Calculated properties

r2SCAN gives H interstitial in amorphous Ga-Zn-O (Ga:Zn = 1:2) (remark: a learned potential made the glass; not checked against measurements; leaves out levels buried in the valence band; some of its traps are shallow in r2SCAN, and may ionise in a larger cell) a standard deviation over sites of the filled Kohn-Sham defect level (charge -1, as a hydroxyl beside two trapped electrons) of 0.34 eV. HISS gives an O vacancy in amorphous InGaZnO4 (cooled at 3 K/ps) (remark: a learned potential made the glass; leaves out levels buried in the valence band; some of its traps are shallow in r2SCAN, and may ionise in a larger cell) a standard deviation over sites of the filled Kohn-Sham defect level (charge 0) of 0.47 eV. HSE06 (relaxed in HSE06) gives O-site vacancy in 1:5 In:Ga amorphous oxide (cation atomic ratio) (remark: a learned potential made the glass; probably too shallow; leaves out levels buried in the valence band) a standard deviation over sites of the filled Kohn-Sham defect level (charge 0) of 0.38 eV. DD-PBE0 gives an O vacancy in amorphous In-Zn oxide (In:Zn = 1:2) (remark: a learned potential made the glass; may be too deep; leaves out levels buried in the valence band; some of its traps are shallow in r2SCAN, and may ionise in a larger cell) a standard deviation over sites of the filled Kohn-Sham defect level (charge 0) of 0.39 eV.